First-principles data

| Crystal | Symmetry | Method | Density [g/cm³] | Mean distance to the nearest neighbour [Å] | Lattice constant a [Å] | Mean distance from the Te site to its 5 nearest neighbours [Å] |
|---|---|---|---|---|---|---|
| cubic WTeO₆ | Fm3̄m | PBEsol | 6.238 | 1.889 | 7.570 | 1.897 |